Simulation summary

At the r²SCAN+rVV10 level, the reaction O-H* + Hf(OtBu)4 → O-Hf(OtBu)3* + tBuOH (Hf(OtBu)4 = tetrakis(tert-butoxo)hafnium) at a full inhibitor layer of trimethoxy(propyl)silane (bound by Si(nPr)(OMe)3 + H* → SiC5H13O2* + CH4O; 2.8 per nm²) on amorphous SiO2 film surface with an areal OH density of 4.1/nm² (1.45 nm² periodic slab model) (remark: not checked against measurements; from a constrained structure, not a true saddle; one patch of a glass that a learned potential made; the slab has a lower form) shows a transition-state energy relative to the separated reactants of 3.68 eV and an Ea from the adsorbed state of 4.57 eV.

According to r²SCAN+rVV10, the reaction Hf(NEtMe)4 → C12H31HfN4* + H* (by C-H scission; Hf(NEtMe)4 = tetrakis(ethylmethylamido)hafnium) at a full inhibitor layer of butanethiol (bound by BuSH → C4H9* + S* + ½ H2; 2.7 per nm²), less one molecule per cell, on bare W(110) (1.48 nm² cell) (remark: not checked against measurements) has a transition-state energy relative to the separated reactants of -0.76 eV, an Ea from the adsorbed state of 0.51 eV and an increase in TS energy caused by the inhibitor, relative to the uninhibited surface, each at its best site of 2.65 eV.

According to PBE0-D3(BJ) on r²SCAN+rVV10 geometries, the reaction Si-O + HF → Si-F + H-O of one molecule with one Si-O bond in amorphous Si44O66 (SiOₓ, x = 1.5) (cleavage of one 1.66 Å bond selected for a low-lying TS, attacked Si coordinated to 3 O and 1 Si, departing O to 2 Si, bond angle 121° at that O) (remark: barely checked against measurements; the glass is a bond-switching model; probably about 0.2 eV too low, to judge by coupled cluster on molecules; the highest of 2 saddles) has a TS energy (relative to the isolated molecule and bare glass) of 0.36 eV and an Ea (from the molecule's lowest state next to the bond) of 0.78 eV.

At the r²SCAN on r²SCAN+rVV10 geometries level, the reaction Si-CH3 + HF → Si-F + CH4 of one molecule with one Si-CH3 bond in hydrogenated amorphous silicon carbonitride (SiCN:H) with 39% H (modelled as Si36N22C28H54) (mean over 3 typical bonds) (remark: barely checked against measurements; the glass is a bond-switching model; probably about 0.2 eV too low, to judge by coupled cluster on molecules) shows a TS energy (relative to the isolated molecule and bare glass) of 1.56 eV and an Ea (from the molecule's lowest state next to the bond) of 1.69 eV.